{"formula": "NaCl-type YBi", "xc": "r2SCAN+rVV10", "formation energy [eV per atom]": -1.1, "lab value": "formation enthalpy -44 kcal/mol (NaCl type)"}
{"formula": "2H-AuAlO2", "sg": "P6_3/mmc, No. 194", "xc": "r2SCAN+rVV10", "formation energy [eV per atom]": -2.1}
{"formula": "cubic BN", "sg": "F-43m, No. 216", "xc": "r2SCAN meta-GGA", "formation energy [eV per atom]": -1.3, "lab value": "formation enthalpy -266.1 kJ/mol, or -1.379 eV/atom (cubic (c-BN), 298 K)"}
{"formula": "half-Heusler TiIrSn", "xc": "r2SCAN+rVV10", "formation energy [eV per atom]": -0.7}
{"formula": "rhombohedral Hf2Rh3In2", "sg": "R-3m, No. 166", "xc": "r2SCAN meta-GGA", "formation energy [eV per atom]": -0.8}
{"formula": "orthorhombic RbPd4Se2", "sg": "Cmmm, No. 65", "xc": "r2SCAN meta-GGA", "formation energy [eV per atom]": -0.5}
{"formula": "BiSbO4", "sg": "I41/a", "xc": "r2SCAN meta-GGA", "formation energy [eV per atom]": -1.4}
{"formula": "rhombohedral Dy2Rh3Si", "sg": "R-3m, No. 166", "xc": "r2SCAN meta-GGA", "formation energy [eV per atom]": -1.1}
{"formula": "monoclinic Ca2Bi2O5", "sg": "P2_1/m, No. 11", "xc": "HSE06 hybrid DFT", "formation energy [eV per atom]": -2.0}
{"formula": "tetragonal InSn2Br5", "sg": "I4/mcm, No. 140", "xc": "r2SCAN+rVV10", "formation energy [eV per atom]": -0.8}
{"formula": "Sr4Ga6O13", "sg": "Iba2", "xc": "HSE06 hybrid DFT", "formation energy [eV per atom]": -2.3}
{"formula": "hexagonal BaHg3Bi2", "sg": "P6/mmm, No. 191", "xc": "r2SCAN+rVV10", "formation energy [eV per atom]": -0.2}
{"formula": "tetragonal EuBiO2Br2", "sg": "P4mm, No. 99", "xc": "r2SCAN+rVV10", "formation energy [eV per atom]": -2.0}
{"formula": "monoclinic Ce3Rh7Sb4", "sg": "C2/m, No. 12", "xc": "r2SCAN meta-GGA", "formation energy [eV per atom]": -0.8}
{"formula": "orthorhombic Nb3V5", "sg": "Cmmm, No. 65", "xc": "r2SCAN meta-GGA", "formation energy [eV per atom]": 0.0}
{"formula": "monoclinic Ba2Bi2O5", "sg": "P2_1/c, No. 14", "xc": "r2SCAN+rVV10", "formation energy [eV per atom]": -2.2}
{"formula": "Fe6CoGe", "sg": "R3m", "xc": "r2SCAN meta-GGA", "formation energy [eV per atom]": -0.1}
{"formula": "heterosite FePO4", "xc": "r2SCAN+U", "formation energy [eV per atom]": -2.2, "lab value": "formation enthalpy -299.6 kcal/mol (heterosite)"}
{"formula": "monoclinic LiV3O8", "sg": "P2_1/m, No. 11", "xc": "HSE06 hybrid DFT", "formation energy [eV per atom]": -2.4}
{"formula": "rhombohedral Li3LuO3", "sg": "R-3, No. 148", "xc": "HSE06 hybrid DFT", "formation energy [eV per atom]": -2.5}
{"formula": "monoclinic Sc2TaC2", "sg": "C2/c, No. 15", "xc": "r2SCAN meta-GGA", "formation energy [eV per atom]": -0.7}
{"formula": "tetragonal La16MoPd15Sb32", "sg": "I-42m, No. 121", "xc": "r2SCAN+rVV10", "formation energy [eV per atom]": -1.0}
{"formula": "monoclinic Pd15SnB8", "sg": "Cm, No. 8", "xc": "r2SCAN meta-GGA", "formation energy [eV per atom]": -0.2}
{"formula": "monoclinic CaCo4O8", "sg": "C2/m, No. 12", "xc": "r2SCAN+U", "formation energy [eV per atom]": -1.4}
{"formula": "RhNbO4", "sg": "I41md", "xc": "r2SCAN meta-GGA", "formation energy [eV per atom]": -2.1}
{"formula": "orthorhombic Sm3Cu6Sn5", "sg": "Immm, No. 71", "xc": "r2SCAN meta-GGA", "formation energy [eV per atom]": -0.4}
{"formula": "W2FeB2", "sg": "P4/mbm", "xc": "r2SCAN meta-GGA", "formation energy [eV per atom]": -0.4}
{"formula": "post-perovskite CaPtO3", "xc": "HSE06 hybrid DFT", "formation energy [eV per atom]": -1.6}
{"formula": "Y2B3C2", "sg": "Cmmm", "xc": "r2SCAN meta-GGA", "formation energy [eV per atom]": -0.6}
{"formula": "chalcopyrite ZnSnP2", "sg": "I-42d, No. 122", "case": "nonmagnetic calculation", "xc": "r2SCAN meta-GGA", "formation energy [eV per atom]": -0.3, "lab value": "ZnSnP2 (I-42d): formation enthalpy -86.6 kJ/mol, or -0.224 eV/atom"}
{"formula": "double perovskite NaLa2TaO6", "xc": "r2SCAN+rVV10", "formation energy [eV per atom]": -3.4}
{"formula": "Y7Au3", "sg": "P63mc", "xc": "r2SCAN meta-GGA", "formation energy [eV per atom]": -0.6}